Formula	Symmetry	Case	Functional	Calculated bandgap energy [eV]	experiment
ordered Ta₀.₅Nb₀.₅Mo₀.₅W₀.₅N₂	Pmm2	[100]–[010] shear strain: +3%	DFT (PBE)	0.0	-
ordered In₀.₅Ga₀.₅Se	-	two-dimensional (2D) nanosheet, biaxial strain ε_∥ = +2%	PBE+D3(BJ)	1.4	-
Ba₂SrTi₃O₉	P3m1	-	HSEsol	3.8	-
ordered Si₀.₁₂₅Ge₀.₈₇₅	P4̄3m	-	GFN1-xTB (tight binding)	0.2	-
NbSSe	-	two-dimensional (2D) nanosheet	rSCAN	0.0	-
Zr4Al3C6	P63/mmc	-3% uniaxial strain along [0001]	DFT (PBEsol)	0.0	-
ScInBN3	P3m1	-	PBE0	3.0	-
ordered Al₀.₅Ga₀.₅P₀.₅As₀.₅	Pmc2₁	-	HSE06@PBE	1.8	-
Cu2NiAg	F-43m	at 10 GPa	LDA (VWN)	0.0	-
Cs₆OCl₄	R3̄c	-0.8% [112̄0] uniaxial strain	PBE0@PBE	4.5	-
TaVMoO₈	Cm	P = 5 GPa	DFT (PBEsol)	1.0	-
Na₂RbS₃	Amm2	-	HSE06@PBE	2.2	-
ordered Hf₀.₈Ti₀.₂Si	Immm	-	LAK	0.0	-
3C-SiC	-	-	PW91	1.4	band gap = 2.2 eV (3C, 298 K)
BiAlO₃	R3m	P = 2.5 GPa	DFT (PBEsol)	2.4	-
ordered Ge₀.₅Si₂.₅N₄	Pm	+1.6% strain along the [100] axis, no transverse cell relaxation	HSE06@PBE	5.3	-
HfGeSi2O8	Pmmm	at 5 GPa	DFT (PBEsol)	1.6	-
ordered Hf₀.₅Zr₀.₅SiO₄	I4̄m2	-1.5% (001) biaxial strain	PBE0@PBE	7.9	-
TaNb₂N₃	Pmn2₁	-	revTPSS	0.0	-
calcite LuBO₃	R3̄c	+1% (0001) biaxial strain	r²SCAN+D3(BJ)	5.8	-
Sn₂SO	-	two-dimensional (2D) nanosheet, biaxial strain ε_∥ = +1%	RPBE	1.6	-
TaCo₂Al	P4/mmm	without spin polarization	DFT (PBE)	0.0	-
Nb3CN2	Pmmn	-1% biaxial strain in the (001) plane	WC	0.0	-
ordered Hf₀.₅Zr₀.₅O₂	P4̄m2	-	GW (G0W0 from PBE)	5.9	-